DFT results

| formula | space group | theory | result |
|---|---|---|---|
| intermetallic La4AuIn3 | P4/mmm | DFT (r2SCAN) | closest La–Au contact distance 3.26 Å; closest La–In contact distance 3.44 Å |
| intermetallic La4IrAg3 | P4/mmm | DFT (r2SCAN) | closest La–Ir contact distance 3.11 Å; closest La–Ag contact distance 3.26 Å |
| vanadium nickel antimonide (V6NiSb) | Pm-3 | DFT (r2SCAN) | NN V–V separation 2.26 Å; closest V–Ni contact distance 2.65 Å; closest V–Sb contact distance 2.71 Å |
| intermetallic V4Rh3Pt | Pmma | DFT (r2SCAN) | closest V–Rh contact distance 2.63 Å; closest V–Pt contact distance 2.67 Å |
| CrLiMnO24P6Ti3 | R3 | r²SCAN+U | closest P–O contact distance 1.50 Å; closest Ti–O contact distance 1.88 Å; closest Cr–O contact distance 1.92 Å; closest Mn–O contact distance 2.20 Å; closest Li–O contact distance 2.22 Å |
| hafnium iron cobalt boride (HfFeCo2B) | P4/mmm | DFT (r2SCAN) | closest Co–B contact distance 1.91 Å; closest Fe–B contact distance 1.94 Å; closest Hf–Fe contact distance 2.70 Å |
| Cs2F5KORu | I4mm | DFT (r2SCAN) | closest Ru–O contact distance 1.77 Å; closest Ru–F contact distance 2.01 Å; closest K–F contact distance 2.56 Å; closest Cs–F contact distance 3.21 Å |
| Br2ClSc2 | C2/m | r²SCAN+rVV10 | closest Sc–Cl contact distance 2.49 Å; closest Sc–Br contact distance 2.64 Å |
| silver tin selenide (Ag3Sn3Se8) | R-3m | r²SCAN+rVV10 | closest Ag–Se contact distance 2.55 Å; closest Sn–Se contact distance 2.70 Å |
| B4GdH16K | P2_1/c | DFT (r2SCAN) | closest B–H contact distance 1.20 Å; closest Gd–H contact distance 2.28 Å; closest K–H contact distance 2.66 Å |
| indium telluride (InTe5) | Cm | r²SCAN+rVV10 | closest In–Te contact distance 2.96 Å; NN Te–Te separation 2.98 Å |
| K3CrO4 | Fmm2 | r²SCAN+U | closest Cr–O contact distance 1.70 Å; closest K–O contact distance 2.60 Å |
| intermetallic URu2Zn20 | Fd-3m | DFT (r2SCAN) | closest Ru–Zn contact distance 2.50 Å; NN Zn–Zn separation 2.62 Å; closest U–Zn contact distance 3.05 Å |
| K3CmSb2O6 | P-3m1 | DFT (r2SCAN) | closest Sb–O contact distance 1.93 Å; Cm–O nearest-neighbor distance 2.33 Å; closest K–O contact distance 2.86 Å |
| CuKS3Te | Cmcm | DFT (r2SCAN) | closest Cu–S contact distance 2.33 Å; closest Te–S contact distance 2.68 Å; closest K–S contact distance 3.19 Å |
| BaMnO8P2 | C2/m | r²SCAN+U | closest P–O contact distance 1.51 Å; closest Mn–O contact distance 1.85 Å; closest Ba–O contact distance 2.77 Å |
| sodium silver iridium oxide (Na3Ag2IrO6) | C2/m | DFT (r2SCAN) | closest Ir–O contact distance 1.94 Å; closest Na–O contact distance 2.27 Å; closest Ag–O contact distance 2.28 Å |
| intermetallic La2Pt3Zn2 | Cmcm | DFT (r2SCAN) | closest Pt–Zn contact distance 2.58 Å; closest La–Pt contact distance 3.02 Å |
| intermetallic WPd4 | I4/m | DFT (r2SCAN) | NN Pd–Pd separation 2.71 Å; closest W–Pd contact distance 2.72 Å |
| FeGeO3 | C2/c | r²SCAN+U | closest Ge–O contact distance 1.73 Å; closest Fe–O contact distance 2.07 Å |
| SrCaSn | Pnma | DFT (r2SCAN) | closest Ca–Sn contact distance 3.19 Å; closest Sr–Sn contact distance 3.47 Å |
| intermetallic Hf6PtAl2 | P-62m | DFT (r2SCAN) | closest Hf–Pt contact distance 2.69 Å; closest Hf–Al contact distance 2.94 Å |
| HgIn3F3 | P21/m | r²SCAN+rVV10 | closest In–F contact distance 2.27 Å; closest Hg–In contact distance 2.93 Å |
| TiCoIn | P-62m | DFT (r2SCAN) | closest Co–In contact distance 2.56 Å; closest Ti–Co contact distance 2.73 Å |